DFT results

Nb1 O4 Pb1 Rb1 (P21/m) by DFT-r2SCAN => electrons per atom (filled shells, Rb 4p) 6.0, band centre from the valence band top (filled shells, Rb 4p) -8.63 eV, electrons per atom (filled shells, Pb 6s) 1.7, band centre from the valence band top (filled shells, Pb 6s) -5.15 eV, electrons per atom (filled shells, Pb 6p) 1.0, band centre from the valence band top (filled shells, Pb 6p) -2.14 eV